First-principles data

LAK + Landauer transport run on bcc Mo(110) / Y-terminated C15 Al2Y(111) junction, listed from the bottom up, matched at 23:6 surface cells, strained by up to 1.5%, each crystal's close-packed rows turned from the last one's by 9° (remark: the same calculation in r2SCAN missed its lab check on sharp joins of pure metals; an idealized interface) finished: AR = 2.31 fΩ m², R̄ (incident from bottom Mo) = 77.5 %, mean electron reflection probability for incidence from the upper Al2Y = 38.6 %, Landauer conductance per unit area = 0.2515 ×10¹⁵ S/m²
transition-state theory on HSE06-D3(BJ)//r²SCAN+rVV10 run on amorphous SiO2 with 4.1 OH per nm², reaction C3H9Si* + H2O → C3H10OSi + H* at a full inhibitor layer of (dimethylamino)trimethylsilane (bound by SiMe3(NMe2) + H* → SiC3H9* + C2H7N; 2.8 per nm²), 1.45 nm² cell, gas at 10 Pa (remark: r2SCAN+rVV10 missed its lab check on layers' densities and losses; one patch of a glass that a learned potential made; the slab has a lower form) finished: activation energy for reaction out of the adsorbed state from the Arrhenius equation at 250 °C = 1.73 eV, base-10 logarithm of the unimolecular rate constant from the adsorbed state in s⁻¹ at 250 °C = -5.2, log k_b (base 10, backward reaction, s⁻¹) at 250 °C = -1.8, log10 of the probability of reaction per gas-surface collision at 250 °C = -16.7
ωB97M-V/SMD//B3LYP-D4 with 12 explicit outer waters run on aqueous species Ni(N2H4)(H2O)5²⁺, octahedral, triplet, ligand bound by 1 amine N; ligand, in any protonation state: hydrazine finished: total IAO charge on the outer water molecules = 0.39 e
r²SCAN+rVV10 run on monoclinic (P21/c) HfO2 with Sr on 3.12% of the cation sites and compensating vacancies on 1.56% of the O sites, stress-free, one quasi-random Hf31SrO63 cell (remark: not checked against measurements) finished: B_H = 184 GPa, Hill shear modulus, G_H = 98 GPa
harmonic transition-state theory on RPBE//rev-vdW-DF2 run on reaction Ru(acac)* → Ru* + acac* on Ru(10-11), acac: acetylacetonate (remark: close to its periodic image, so may depend on the cell's size; the barrier may be too low, as DFT didn't follow the whole path) finished: log10 of the forward rate constant in s⁻¹ at 200 °C = 3.3, log10 of the forward rate constant in s⁻¹ at 300 °C = 4.8, log10 of the forward rate constant in s⁻¹ at 400 °C = 5.9
r²SCAN ΔSCF run on Si2N2O (Cmc21), O on N's site next to a vacancy of N, charge 0, atom: Si with 1 O at 1.66 Å, 1 N at 1.80 Å and 2 Si at 2.30 to 2.47 Å, 1.1 Å from the defect (remark: such values missed their lab check; the frozen core may make Si's shifts 10 to 20% too large) finished: Si 2p BE shift vs. pristine crystal = -0.96 eV, initial-state term of ΔE_B(Si 2p) (defective minus perfect crystal) = -0.35 eV, core-hole screening component of the silicon 2p XPS chemical shift vs. the defect-free crystal = -0.61 eV
DFT (PBEsol) run on body-centred cubic W(110) / N / body-centred cubic W(110) stack with N at 7 × 10¹⁴ cm⁻², listed from the bottom up, close-packed rows parallel (remark: the same calculation in r2SCAN missed its lab check; an idealized interface) finished: work of separation for the easiest cleavage plane = 4.57 J/m²
DFT (PBEsol) run on neodymium-doped GaN, hexagonal BN-like polymorph with planarity enforced, 8.33% cation-site doping, stress-free, one quasi-random Ga44Nd4N48 cell (remark: the same calculation in HSE06 missed its lab check; 4f levels left out) finished: theoretical band gap (counting any defect levels) = 1.23 eV
transition-state theory on PBE0-D3(BJ) run on gas-phase reaction Hf(MeCp)2Me(OMe) + H2O → Hf(MeCp)2(OH)(OMe) + CH4 (remark: not checked against measurements; the barrier from the reactants' complex may be much higher) finished: log10(k_obs/s⁻¹) under pseudo-first-order conditions, 100 Pa co-reactant, 200 °C = -4.3, log10(k_obs/s⁻¹) under pseudo-first-order conditions, 100 Pa co-reactant, 300 °C = -3.2, log10(k_obs/s⁻¹) under pseudo-first-order conditions, 100 Pa co-reactant, 400 °C = -2.4
r²SCAN+rVV10 run on atomic H adsorbed on 4H-SiC(000-1), with one H on each top C atom, coverage 1.02 per nm² finished: deformation energy of the substrate = 0.00 eV, interaction energy (E_int) of the distorted fragments, adsorbate and surface = -0.08 eV, nonlocal dispersion component of E_ads = -0.03 eV, adsorption-induced change in zero-point energy = 0.02 eV, highest harmonic wavenumber of the adsorbate = 228 cm^-1
scalar-relativistic MP2 run on Se–Ta pair (neutral atoms, isolated), lowest electronic state found, relative to the separate atoms (remark: not checked against measurements; lacks spin-orbit coupling, which matters here) finished: two-body interaction energy at 1 Å separation = 190.3 eV, two-body interaction energy at 1.1 Å separation = 120.8 eV, two-body interaction energy at 1.2 Å separation = 77.44 eV, two-body interaction energy at 1.3 Å separation = 48.97 eV, two-body interaction energy at 1.4 Å separation = 30.20 eV, two-body interaction energy at 1.5 Å separation = 17.18 eV
DFT (PBEsol) run on wurtzite GaN doped with 50% Sc on the cation sites, (0001) film at -1% biaxial strain, one quasi-random Ga24Sc24N48 cell (remark: not checked against measurements) finished: open-circuit longitudinal sound velocity along the c axis = 6.55 km s⁻¹
DFT (r2SCAN) run on HfO2:(Ca,Mo) in the polar Pca2₁ phase, on 6.25% and 6.25% of cation sites respectively, stress-free, one quasi-random Hf28Ca2Mo2O64 cell, single domain, axis 1 the long one and 3 along the polarization as counted from fluorite (remark: not checked against measurements) finished: piezoelectric tensor component e33 = -1.56 C/m², piezoelectric tensor component e31 = -2.71 C/m², piezoelectric tensor component e32 = -1.81 C/m², piezoelectric tensor component e15 = -0.38 C/m², piezoelectric tensor component e24 = 0.69 C/m²
RPBE//r²SCAN+rVV10 run on YF3(010), reaction Y* + 3 F* + 2 HCl(g) → Y vacancy + YFCl2(g) + 2 HF(g) at a top Y atom (originally bonded to 8 F), 1.66 nm² cell (remark: r2SCAN+rVV10 missed its lab check on which materials etch) finished: overall reaction energy per removed atom = 3.65 eV
PBEsol + non-self-consistent spin-orbit coupling on rescaled r²SCAN geometries run on NbSi2 (P6222, no. 180) (remark: not checked against measurements) finished: bulk ballistic G/A along [0001] (T = 300 K) = 0.351 ×10¹⁵ S/m²
r²SCAN+rVV10//rev-vdW-DF2 run on an adlayer of EtCp on Rh(211), 1.07 nm² cell (remark: not checked against measurements; a forced packing, past saturation; the slab's lower magnetic state isn't used) finished: mean formation energy per adsorbate at 4.7 per nm², against CH4(g) and H2(g) = 7.01 eV
HSE06 on r²SCAN geometries run on Ga-Zn-O in the amorphous phase (Ga:Zn at. ratio 1:1), O atom (bonded to 1 Ga and 3 Zn; 3.98 Å from the defect) at interstitial H (charge -1; as a hydroxyl; nearest metals Ga at 2.4 Å, Ga at 2.5 Å, Zn at 2.5 Å, Ga at 2.7 Å and Ga at 2.9 Å) (remark: such values missed their lab check; a learned potential made the glass; metals trap two of the electrons, and in HSE06 such forms are almost never as stable as charge +1; includes a lasting rearrangement of the glass) finished: NQCC C_Q for ¹⁷O = 2.24 MHz
r²SCAN+rVV10 run on a free-standing (011) film of 8 cation layers cut from polar orthorhombic (Pca21) Hf0.5Zr0.5O2, polar axis c, Hf and Zr in alternate planes, with 3 H2O taken up on each face per 37 Å² cell (remark: not checked against measurements) finished: total energy of the corresponding bulk phase relative to the bulk m-phase (P21/c) = 38.7 meV per cation
harmonic transition-state theory on r²SCAN+rVV10//rev-vdW-DF2 run on reaction Mo(CH2CHCH2)Cp(CO)* → Mo(CH2CHCH2)(CO)* + (Cp)* on Mo(110) (remark: the same calculation in rev-vdW-DF2 missed its lab check on barriers; DFT didn't follow the whole path) finished: log10 of the forward rate constant in s⁻¹ at 200 °C = 1.9, log10 of the forward rate constant in s⁻¹ at 300 °C = 3.9, log10 of the forward rate constant in s⁻¹ at 400 °C = 5.3, log10 k_b (s⁻¹ per site, unit coverages) at 300 °C = -1.1
hybrid DFT (HSE06) run on α-Al2O3, H_O center (remark: the carriers may be the host's own; a further charge may be stable; this method missed its lab check) finished: highest stable charge state = 1 e, lowest stable net charge = -1 e
r²SCAN+rVV10 run on Ti-doped polar orthorhombic ZrO2 (Pca2₁) with Ti on 6.25% of cation sites, (111) film at 0% biaxial strain, one quasi-random Zr30Ti2O64 cell, single domain, axis 1 the long one and 3 along the polarization as counted from fluorite finished: clamped-ion term e33^(0) = 0.67 C/m², e33, ionic part = -2.84 C/m², unrelaxed-ion elastic constant C33 = 427 GPa
DFT (r2SCAN) run on wurtzite AlN co-doped with Ca (16.7% of cation sites) and Si (16.7% of cation sites), (0001) film at 0% biaxial strain, one quasi-random Al32Ca8Si8N48 cell, single domain (remark: not checked against measurements) finished: piezoelectric tensor component e33 = 0.86 C/m², piezoelectric tensor component e31 = -0.58 C/m², piezoelectric tensor component e15 = -0.34 C/m², thin-film piezoelectric stress constant e31,f (clamped) = -0.87 C/m²
ωB97M-V/C-PCM//B3LYP-D4 run on aqueous oxidation of the Si-C bond of SiF3-CH3 (a cluster model of a low-k organosilicate) by peracetic acid, 3 further explicit waters, etchant at 1 mol/L, multistep oxidation (remark: this method missed its lab check; probably too high, as this functional overestimates saddles with a long O-O bond) finished: free energy of activation ΔG_act (25 °C, max. rise from reactants or any prior minimum) = 158.1 kJ/mol, decadic logarithm of the Eyring–Polanyi rate per bond in s⁻¹ at 25 °C with etchant at 1 mol dm⁻³ = -14.9
harmonic transition-state theory on optB88-vdW//rev-vdW-DF2 run on the reaction Si3H8* → SiH3SiH2* + SiH3* on Ru/Si-terminated CsCl-type RuSi(110) (remark: the same calculation in rev-vdW-DF2 missed its lab check on barriers; a bond is so stretched that an adsorbate may be little more than its pieces; the barrier may be too low, as DFT didn't follow the whole path; it probably has a faster way to split) finished: log10 k_b (s⁻¹ per site, unit coverages) at 300 °C = 3.9